Calculated properties

PET-OMat-S (machine-learned potential) gives Ta<sub>5</sub>Ni [C2/m, No. 12] an atomic volume of 17.1 Å^3/atom.
PBEsol predicts that BaMgNi<sub>5</sub>P<sub>2</sub> [P4/mmm, No. 123] has a N(E) within ~0.2 eV of E<sub>F</sub> of 0.654 states/eV per atom.
PBEsol gives rutile SnO<sub>2</sub> [P4<sub>2</sub>/mnm, No. 136] (+1.5% shear deformation between [110] and [001]) a strain energy per atom of 0.629 meV per atom and a shear stress σ<sub>s</sub> of 1.366 GPa.
GAM gives In<sub>5</sub>SbS<sub>4</sub>Te<sub>5</sub> [P3m1, No. 156] a N(E) within ~0.4 eV of E<sub>F</sub> of 0.218 states/eV per atom.
MACE-MPA-0 (machine-learned potential) gives Nb<sub>6</sub>MoCu<sub>5</sub> [Immm, No. 71] (remark: doubtful: it relaxed to a cell whose proportions differ from the given one's by over 8%; without LO-TO splitting) a top zone-centre optical mode of 217 1/cm.
SevenNet-l3i5 (machine-learned potential) predicts that WPd4 [I4/m] has a bulk modulus K of 201 GPa.
HSE06 predicts that YTaGe [P4/nmm, No. 129] has an atomic volume of 21.1 Å^3/atom.
r²SCAN gives Fe<sub>3</sub>Se<sub>3</sub>S [R-3m, No. 166] a N(E) within ~0.4 eV of E<sub>F</sub> of 0.954 states/eV per atom, an electron spin polarization in an energy window around E<sub>F</sub> of -23.04 % and a largest single-site spin moment (m<sub>max</sub>) of 3.189 μB.
HSE06 gives CaIrO3-type Al2O3 [Cmcm] (at 6 GPa) an a of 2.633 Å, a b-axis lattice constant of 8.771 Å, a unit cell dimension c of 6.859 Å, a ρ<sub>calc</sub> of 4.276 g/cm³, an average nearest-neighbor distance ⟨d<sub>NN</sub>⟩ of 1.853 Å and a shortest Al–neighbor distance in the first coordination shell of 1.853 Å. When Al2O3 (phase not stated) at ambient pressure is measured, the density is 4 g/cm³ (fiber).
PBEsol gives MnFe<sub>2</sub>PdNi<sub>2</sub> [Pmmm, No. 47] a N(E) within ~0.4 eV of E<sub>F</sub> of 0.965 states/eV per atom and a largest single-site spin moment (m<sub>max</sub>) of 2.902 μB.
r2SCAN+D3(BJ) gives ZrSnTe4 [Cmc21] (+0.75% uniaxial strain along [010]) an atomic volume of 32.1 Å^3/atom.
r²SCAN predicts that SrLa<sub>2</sub>SnO<sub>6</sub> [R-3, No. 148] has an elastic stiffness coefficient c<sub>13</sub> of 41.13 GPa, an elastic stiffness coefficient c<sub>33</sub> of 144.2 GPa, an elastic stiffness coefficient c<sub>44</sub> of 40.60 GPa, a Poisson's ratio from the Hill-averaged bulk and shear moduli of 0.282, a longitudinal wave speed c<sub>L</sub> in a polycrystal of 5.191 km s⁻¹ and a transverse wave speed c<sub>T</sub> in a polycrystalline solid of 2.858 km s⁻¹.